Computed values

Calculations on VMgAgO4 (I-4, tetragonal) with r²SCAN yield a minimum V–O interatomic distance of 1.71 angstrom, a minimum Mg–O interatomic distance of 1.95 angstrom and a minimum Ag–O interatomic distance of 2.35 angstrom.
With r²SCAN+rVV10, we obtain for C8H16Au2N8Ni (C2/m, monoclinic) a magnetic moment of 0.1 μB/atom.
With r²SCAN, we obtain for RuNiMgSi (F-43m, cubic) a bare intraband plasma frequency ħω_p of 4.68 eV, a lowest volume plasmon energy Ep of 20.36 eV, a solar absorptivity of the opaque material of 45 %, a daylight transmission at 10 nm thickness of 30 % and an average interband contribution to Im(ε) in the 800–2500 nm range of 29.
With r²SCAN, we obtain for PtPdV (Cmcm, orthorhombic) an unsigned quadrupole coupling constant (QCC) of Pd of 67.2 MHz and a highest pure quadrupole resonance frequency of palladium of 20.1 MHz.
With r²SCAN, we obtain for IrNi4Y2Ge3 (P-4m2, tetragonal) a L* of 78, an a* of 2, a CIELAB b* of 7 and a C* of 7.
Calculations on AlInNi4La2 (P-3m1, trigonal) with r²SCAN yield a shear modulus of 31.5 GPa, a Young's modulus (Y) of 83.5 GPa, a Poisson's coefficient ν of 0.33, a density of 7.02 g/cm3, a bulk modulus of 78.2 GPa and a universal anisotropy index (5G_V/GR + KV/KR − 6) of 0.26.
Calculations on CaLa3GaSi3 (Pmm2) with r²SCAN yield an electron occupation of the 5d subshell per lanthanum atom of 2.2, a band center ε_5d − EF of occupied La states of -1.96 eV, an electron occupation of the 4f subshell per lanthanum atom of 0.1, a band center ε_4f − EF of occupied La states of -1.68 eV, an electron occupation of the 4s subshell per gallium atom of 1.3 and a band center ε_4s − EF of occupied Ga states of -6.13 eV.
Calculations on K2Sc2NpS6 (C2/m) with r²SCAN+rVV10 yield a formation enthalpy of -2.0 eV atom⁻¹.
Calculations on SnGaAuZr (Pmmm, orthorhombic) with r²SCAN yield an electron occupation of the 4p subshell per gallium atom of 2.2, a band center ε_4p − EF of occupied Ga states of -3.71 eV, an electron occupation of the 5s subshell per tin atom of 1.3, a band center ε_5s − EF of occupied Sn states of -8.03 eV, an electron occupation of the 5p subshell per tin atom of 2.7 and a band center ε_5p − EF of occupied Sn states of -4.00 eV.
With r²SCAN, we obtain for ZnLa4GeO (Cmcm, orthorhombic) an EFG tensor eigenvalue Vzz for Zn of 2.21 ×10²¹ V/m², an electric field gradient asymmetry η at the zinc nucleus of 0.01, an unsigned quadrupole coupling constant (QCC) of Zn of 6.52 MHz, a highest pure quadrupole resonance frequency of zinc of 1.95 MHz, an EFG tensor eigenvalue Vzz for Ge of -6.98 ×10²¹ V/m² and an electric field gradient asymmetry η at the germanium nucleus of 0.04.
With r²SCAN, we obtain for LiBa2AlGe2 (Ibam) an EFG tensor eigenvalue Vzz for Ge of -4.31 ×10²¹ V/m², an electric field gradient asymmetry η at the germanium nucleus of 0.75, an unsigned quadrupole coupling constant (QCC) of Ge of 20.4 MHz and a highest pure quadrupole resonance frequency of germanium of 3.25 MHz.
Calculations on Mg4P2O (I4/mmm) with r²SCAN yield a hole eff. mass (ab plane) of 1.4 m_e and a hole effective mass along [001] of 0.36 m_e.
Calculations on Cr3KCs4Cl12 (I4/mmm, tetragonal) with r²SCAN+U+rVV10 yield a NV (300 K) of 1.2e+19 cm^-3, an energy offset ΔE to the next same-spin valence band of 0.22 eV and an energy spacing ΔE between the α- and β-spin valence-band tops of 1.98 eV.
Calculations on La2PS (Pmmn, orthorhombic) with r²SCAN+rVV10 yield an absorption cross section per unit volume of a small sphere in water from 400 to 700 nm of 9.5 μm²/μm³ and an absorption cross section per unit volume of a small sphere in water from 700 to 1350 nm of 26 μm²/μm³.
With r²SCAN, we obtain for TiHf2C2 (C2/m, monoclinic) a bare intraband plasma frequency ħω_p of 3.21 eV, a lowest of the three principal unscreened plasma energies of 2.34 eV, a lowest volume plasmon energy Ep of 19.97 eV, a solar absorptivity of the opaque material of 51 %, a daylight transmission at 10 nm thickness of 35 % and a hyperbolic bandwidth of 0.00 eV.
Calculations on Ni2Sc4C5 (Pmm2, orthorhombic) with r²SCAN yield a C11 of 246 GPa, a C12 of 87.9 GPa, a C13 of 71.3 GPa, a C22 of 339 GPa, a C23 of 106 GPa and a C33 of 403 GPa.
With r²SCAN, we obtain for IrRhMg2O8 (Cmmm, orthorhombic) a plasma frequency ωp of 0.38 eV, an rms Fermi velocity ⟨v_F²⟩^(1/2) of 1.22 ×10⁵ m/s, an interconnect figure of merit ρλ of 442 ×10⁻¹⁶ Ω m², a minimum plasma frequency of 0.35 eV, a largest intraband plasma frequency of 0.40 eV and a resistivity × MFP along the best axis of 387 ×10⁻¹⁶ Ω m².
With r²SCAN, we obtain for SnZr4C2 (Cmcm, orthorhombic) a Zr 4d PDOS at EF (states/eV/Zr atom) of 0.57, a Sn 5s PDOS at EF (states/eV/Sn atom) of 0.009, a Sn 5p PDOS at EF (states/eV/Sn atom) of 0.15 and a C 2p PDOS at EF (states/eV/C atom) of 0.081.
With r²SCAN, we obtain for In5CuSc6 (Cmmm, orthorhombic) a magnetic moment of 0.0 μB/atom.
With r²SCAN, we obtain for GaNi (C2/m, monoclinic) an electron occupation of the 3d subshell per nickel atom of 8.9, a band center ε_3d − EF of occupied Ni states of -2.10 eV, an electron occupation of the 4s subshell per gallium atom of 1.2, a band center ε_4s − EF of occupied Ga states of -7.01 eV, an electron occupation of the 4p subshell per gallium atom of 2.3 and a band center ε_4p − EF of occupied Ga states of -4.12 eV.
With r²SCAN, we obtain for Ce2O9As2 (Cmce, orthorhombic) a mean atomic volume of 17 A^3/atom.
With r²SCAN, we obtain for Ca3Cu2Zn3 (Cmcm) a mean atomic volume of 21 A^3/atom.
With r²SCAN, we obtain for ScGa2Ge (P4/mmm) a Sc 3d PDOS at EF (states/eV/Sc atom) of 0.46, a Ga 4s PDOS at EF (states/eV/Ga atom) of 0.072, a Ga 4p PDOS at EF (states/eV/Ga atom) of 0.24, a Ge 4s PDOS at EF (states/eV/Ge atom) of 0.073 and a Ge 4p PDOS at EF (states/eV/Ge atom) of 0.21.
Calculations on CuNi3 (C2/m, monoclinic) with r²SCAN yield an absorption cross section per unit volume of a small sphere in water from 400 to 700 nm of 17 μm²/μm³ and an absorption cross section per unit volume of a small sphere in water from 700 to 1350 nm of 3.4 μm²/μm³.